compound, symmetry, system, method, work function [eV]
Ni₃Al(001) surface, "Pmmn, #59", film 8.6 angstroms in thickness, HSE06, 4.80